We ran mBEEF on a (010) film of calcium zirconium trioxide (~10 Å thick, indexed on the ordered crystal's axes, outermost Ca replaced by Mg) and found that its electron affinity is 2.41 eV.

When the zirconium ruthenium silicide ZrRu2Si2 (I4/mmm) is calculated with MS-PBEl, the density of states within about 0.4 eV of the Fermi level is 0.394 states/eV per atom.

We ran GGA-PBEsol on In3GaAs2Sb2 (Amm2) and found that its bulk modulus is 50 GPa.

When As substituting for Ir in VIr3 (Pm-3m) (8.33% As) is calculated with GGA-PBEsol, the density of states within about 0.4 eV of the Fermi level is 0.792 states/eV per atom, the spin polarisation near the Fermi level is 20.52 %, the net spin moment of the cell is 1.269 μB and the largest spin moment on one atom is 0.394 μB.